Computed values

| crystal | system | functional | remark | O K-edge XANES peak height (absolute cross section, peak 1 of 3) [Mb] | O K-edge absorption cross section at the 2nd of 3 peaks [Mb] | oxygen K-edge X-ray absorption cross section at peak 3 of 3 [Mb] |
|---|---|---|---|---|---|---|
| amorphous InGaZnO4 of low density (4.75 g/cm³) | O atom (neighbours Ga at 1.89 Å (which has 4 O), Ga at 1.90 Å (4 O), In at 2.15 Å (5 O)), defect-free, quenched sample 2, 1 eV broadening, energy scale calibrated to ZnO's measured peak | r2SCAN with half a core hole | not checked against measurements; a learned potential made the glass | 0.95 | 1.09 | 0.95 |